Computed values

When Lu2BiSbO8 [C2, No. 5] is calculated with AM05 (remark: doubtful: it includes the strain energy of another functional's geometry), the formation energy referenced to the C2/c phases of LuBiO4 and LuSbO4 is 6.356 meV/atom.